OH-terminated amorphous HfO<sub>2</sub> (6.7 OH nm⁻²), tetrakis(dimethylamido)hafnium adsorbed on a full inhibitor layer of bis(dimethylamino)dimethylsilane (bound by SiMe2(NMe2)2 + H* → SiC4H12N* + C2H7N; 1.7 per nm²), supercell area of 1.19 nm² by transition-state theory on HSE06-D3(BJ)//r2SCAN+rVV10 (remark: not checked against measurements; one patch of a glass that a learned potential made; with estimated vibrations) → E<sub>a</sub>(molecular desorption, 250 °C) in the Arrhenius rate law 0.92 eV, log10 of the molecular desorption rate constant in s⁻¹ at 150 °C 8.2, log10 of the molecular desorption rate constant in s⁻¹ at 250 °C 10.3, log10 of the molecular desorption rate constant in s⁻¹ at 350 °C 11.7
OH-terminated amorphous SiO<sub>2</sub> (4.1 OH nm⁻²), 2,2,6,6-tetramethyl-3,5-heptanedione (enol) adsorbed, supercell area of 1.45 nm² by transition-state theory on r2SCAN+rVV10 (remark: not checked against measurements; one patch of a glass that a learned potential made; the slab has a lower form) → E<sub>a</sub>(molecular desorption, 250 °C) in the Arrhenius rate law 1.14 eV, log₁₀ of the Arrhenius prefactor for desorption of the intact molecule, in s⁻¹, at 250 °C 18.5, log10 of the molecular desorption rate constant in s⁻¹ at 150 °C 4.9, log10 of the molecular desorption rate constant in s⁻¹ at 250 °C 7.5, log10 of the molecular desorption rate constant in s⁻¹ at 350 °C 9.3, log10 of the molecular desorption rate constant in s⁻¹ at 450 °C 10.5
bare Ru(0001), bis(cyclopentadienyl)cobalt adsorbed, 1.01 nm² cell by transition-state theory on r2SCAN+rVV10 → E<sub>a</sub>(molecular desorption, 250 °C) in the Arrhenius rate law 1.88 eV, log₁₀ of the Arrhenius prefactor for desorption of the intact molecule, in s⁻¹, at 250 °C 16.9, log10 of the molecular desorption rate constant in s⁻¹ at 150 °C -5.5, log10 of the molecular desorption rate constant in s⁻¹ at 250 °C -1.2, log10 of the molecular desorption rate constant in s⁻¹ at 350 °C 1.7, log10 of the molecular desorption rate constant in s⁻¹ at 450 °C 3.7
bare W(110) surface, HfI4 adsorbed on a full inhibitor layer of acetylacetone (enol) (bound by Hacac → C5H7O2* + ½ H2; 2.7 per nm²), less one molecule per cell,, supercell area of 1.48 nm² by transition-state theory on rev-vdW-DF2//r2SCAN+rVV10 (remark: not checked against measurements; with estimated vibrations) → E<sub>a</sub>(molecular desorption, 250 °C) in the Arrhenius rate law 3.16 eV, log10 of the molecular desorption rate constant in s⁻¹ at 150 °C -18.8, log10 of the molecular desorption rate constant in s⁻¹ at 250 °C -11.6, log10 of the molecular desorption rate constant in s⁻¹ at 350 °C -6.7
bare Mo(110) surface, MoO2Cl2 adsorbed on a full inhibitor layer of CF3COOH (bound by CF3COOH → C2OF3* + O* + ½ H2; 3.9 per nm²), supercell area of 1.54 nm² by transition-state theory on optB88-vdW//r2SCAN+rVV10 (remark: not checked against measurements; with estimated vibrations) → E<sub>a</sub>(molecular desorption, 400 °C) in the Arrhenius rate law 1.50 eV, log10 of the molecular desorption rate constant in s⁻¹ at 250 °C 3.7, log10 of the molecular desorption rate constant in s⁻¹ at 400 °C 7.0, log10 of the molecular desorption rate constant in s⁻¹ at 550 °C 9.0
β-Si<sub>3</sub>N<sub>4</sub>(0001) with 6.0 OH/nm² and 6.0 NH/nm², butanal adsorbed, supercell area of 1.50 nm² by transition-state theory on r2SCAN+rVV10 (remark: not checked against measurements; the slab has a lower form) → E<sub>a</sub>(molecular desorption, 250 °C) in the Arrhenius rate law 0.66 eV, log₁₀ of the Arrhenius prefactor for desorption of the intact molecule, in s⁻¹, at 250 °C 16.7, log10 of the molecular desorption rate constant in s⁻¹ at 150 °C 8.8, log10 of the molecular desorption rate constant in s⁻¹ at 250 °C 10.3, log10 of the molecular desorption rate constant in s⁻¹ at 350 °C 11.3, log10 of the molecular desorption rate constant in s⁻¹ at 450 °C 12.1
bare Cu(111) surface, isopropoxodimethylaluminium adsorbed on a full inhibitor layer of acetylacetone (enol) (bound by Hacac → C5H7O2* + ½ H2; 2.7 per nm²), less one molecule per cell,, supercell area of 1.48 nm² by transition-state theory on rev-vdW-DF2//r2SCAN+rVV10 (remark: not checked against measurements; with estimated vibrations) → E<sub>a</sub>(molecular desorption, 250 °C) in the Arrhenius rate law 1.51 eV, log10 of the molecular desorption rate constant in s⁻¹ at 150 °C 0.8, log10 of the molecular desorption rate constant in s⁻¹ at 250 °C 4.3, log10 of the molecular desorption rate constant in s⁻¹ at 350 °C 6.6
bare TiN(100), RuO4 adsorbed on a full inhibitor layer of pyrrole (bound by pyrrole → C4H4N* + ½ H2; 3.9 per nm²), 1.78 nm² cell by transition-state theory on optB88-vdW//r2SCAN+rVV10 (remark: not checked against measurements; the inhibitors move aside, over an unknown barrier; with estimated vibrations) → E<sub>a</sub>(molecular desorption, 250 °C) in the Arrhenius rate law 4.86 eV, log10 of the molecular desorption rate constant in s⁻¹ at 150 °C -40.1, log10 of the molecular desorption rate constant in s⁻¹ at 250 °C -29.0, log10 of the molecular desorption rate constant in s⁻¹ at 350 °C -21.5
hydroxylated m-ZrO<sub>2</sub>(-111) with 4.5 bridging OH/nm², tetrakis(dimethylamido)zirconium adsorbed, supercell area of 1.33 nm² by transition-state theory on ωB97M-V//r2SCAN+rVV10 (remark: not checked against measurements; includes a rearrangement of the surface) → E<sub>a</sub>(molecular desorption, 250 °C) in the Arrhenius rate law 3.17 eV, log10 of the molecular desorption rate constant in s⁻¹ at 150 °C -12.2, log10 of the molecular desorption rate constant in s⁻¹ at 250 °C -5.0, log10 of the molecular desorption rate constant in s⁻¹ at 350 °C -0.1, log10 of the molecular desorption rate constant in s⁻¹ at 450 °C 3.4
amorphous Al2O3 with 7.2 OH per nm², Mo(CO)6 adsorbed on a full inhibitor layer of benzenethiol (bound by PhSH + OH* → C6H5S* + H2O; 2.7 per nm²), less one molecule per cell,, 1.11 nm² cell by transition-state theory on HSE06-D3(BJ)//r2SCAN+rVV10 (remark: not checked against measurements; a better pose may have been missed; one patch of a glass that a learned potential made; the slab has a lower form; with estimated vibrations) → E<sub>a</sub>(molecular desorption, 250 °C) in the Arrhenius rate law 0.68 eV, log10 of the molecular desorption rate constant in s⁻¹ at 150 °C 9.5, log10 of the molecular desorption rate constant in s⁻¹ at 250 °C 11.0, log10 of the molecular desorption rate constant in s⁻¹ at 350 °C 12.1